Calculations on the reaction SiH3CH3(g) → SiH2CH3* + H* (dissociative adsorption) at the two atoms of one dimer (bare Si and bare Si) on clean silicon (001) 2×1 surface under an equibiaxial in-plane strain of +1.5% (slab model with a 2.44 nm² lateral cell) with HSE06-D3(BJ)//r2SCAN+rVV10 (remark: r2SCAN+rVV10 missed its lab check on barriers) yield a transition-state energy relative to the adsorbed state of 0.24 eV, a transition state energy with respect to the isolated reactants of -0.43 eV and a reverse barrier of 2.01 eV.

With rev-vdW-DF2//r2SCAN+rVV10, we obtain for O adatom on a bare GaP(110) slab (surface coverage 0.80 /nm²) (remark: the same calculation in r2SCAN+rVV10 missed its lab check; a bond of the surface opens) an adsorption energy E_ads (negative = exothermic) of -4.94 eV and an adsorption energy referenced to half a gas-phase O2 molecule of -1.86 eV.

With HISS, we obtain for vacant O site near the boundary between non-crystalline Al2O3 and non-crystalline InGaZn4O7 (interface 1, depth 1.0 Å into a-InGaZn4O7, CN(Al) = 1, CN(Ga) = 2, CN(Zn) = 1, Fermi energy at the a-InGaZn4O7 VBM, molecular O2 as reference) (remark: one site in one model; not converged with the cell's size; not checked against measurements) a ΔH_f (q = +1) of 2.13 eV and a ΔH_f (q = 0) of 4.40 eV.

With PBE0-D3(BJ)//ωB97X-D3(BJ), we obtain for the gas-phase dissociative electron attachment e⁻ + Hnacnac → CH3NHC(CH2)CHC(CH3)NCH3 + H⁻ (parent molecule: N,N'-dimethyl-2,4-pentanediimine (enamine)) (remark: not checked against measurements) a thermodynamic energy threshold E_thr at 0 K of 2.99 eV.